Calculated properties

Cu2Al2Se3S (C2, #5), (110) surface plane; HSE06, as a correction to r2SCAN+rVV10 (remark: from the mean of two faces 0.5 eV apart); HSE06 ionization potential of the most stable surface: 6.02 eV; HSE06 electron affinity: 3.51 eV
Cu2ZnSiS4 (Pc, #7), (010) surface plane; HSE06, as a correction to r2SCAN+rVV10; HSE06 ionization potential of the most stable surface: 6.08 eV; HSE06 electron affinity: 2.98 eV
rock salt ScN, (100) surface plane; HSE06, as a correction to r2SCAN; HSE06 ionization potential of the most stable surface: 4.10 eV; HSE06 electron affinity: 3.19 eV
Cd2TeSe (I-42d), (110) surface; HSE06, as a correction to r2SCAN; HSE06 ionization potential of the most stable surface: 5.95 eV; HSE06 electron affinity: 4.55 eV
RbSmGeSe4 (P212121, #19), (001) surface plane; HSE06, as a correction to r2SCAN+rVV10 (remark: 4f levels left out); HSE06 ionization potential of the most stable surface: 4.13 eV; HSE06 electron affinity: 1.68 eV
CuAlTe2 (I-42d), (110) surface; HSE06, as a correction to r2SCAN+rVV10; HSE06 ionization potential of the most stable surface: 5.41 eV; HSE06 electron affinity: 3.16 eV
Cu2BeGeSe4 (I-42m, #121), (102) surface plane; HSE06, as a correction to r2SCAN+rVV10; HSE06 ionization potential of the most stable surface: 5.49 eV; HSE06 electron affinity: 4.61 eV
silver zinc indium telluride (AgZnInTe3) (C2221, #20), (310) surface plane; HSE06, as a correction to r2SCAN+rVV10; HSE06 ionization potential of the most stable surface: 5.48 eV; HSE06 electron affinity: 4.08 eV
Ru2SeS3 (P21, #4), (001) surface plane; HSE06, as a correction to r2SCAN+rVV10; HSE06 ionization potential of the most stable surface: 5.78 eV; HSE06 electron affinity: 4.32 eV
Al4Sb3As (P-43m, #215), (110) surface plane; HSE06, as a correction to r2SCAN+rVV10; HSE06 ionization potential of the most stable surface: 5.27 eV; HSE06 electron affinity: 3.75 eV
Zn4TeSe2S (I-4), (102) surface; HSE06, as a correction to r2SCAN+rVV10; HSE06 ionization potential of the most stable surface: 6.12 eV; HSE06 electron affinity: 3.69 eV
magnesium zirconium oxide (MgZrO3) (R-3, #148), (0001) surface plane; HSE06, as a correction to r2SCAN+rVV10 (remark: about 1.3 eV more on a face of like energy); HSE06 ionization potential of the most stable surface: 6.74 eV; HSE06 electron affinity: 0.54 eV
Ag2In2TeSe3 (C2), (001) surface; HSE06, as a correction to r2SCAN+rVV10 (remark: from the mean of two faces 0.3 eV apart); HSE06 ionization potential of the most stable surface: 5.76 eV; HSE06 electron affinity: 4.75 eV
Ga2Te5 (I4/m), (110) surface; HSE06, as a correction to r2SCAN+rVV10 (remark: about 0.6 eV more on a face of like energy); HSE06 ionization potential of the most stable surface: 5.35 eV; HSE06 electron affinity: 3.84 eV
sodium indium sulfide (NaInS2) (R-3m, #166), (10-14) surface plane; HSE06, as a correction to r2SCAN+rVV10; HSE06 ionization potential of the most stable surface: 6.03 eV; HSE06 electron affinity: 3.15 eV
Ag2HgSnTeSe3 (P1, #1), (02-3) surface plane; HSE06, as a correction to r2SCAN+rVV10 (remark: a learned potential puts a cut that couldn't be used 0.09 J/m² lower); HSE06 ionization potential of the most stable surface: 5.73 eV; HSE06 electron affinity: 5.08 eV
NaGaGeS4 (I-4), (110) surface; HSE06, as a correction to r2SCAN+rVV10 (remark: from the mean of two faces 0.6 eV apart; a learned potential puts a cut that couldn't be used 0.10 J/m² lower); HSE06 ionization potential of the most stable surface: 7.33 eV; HSE06 electron affinity: 3.39 eV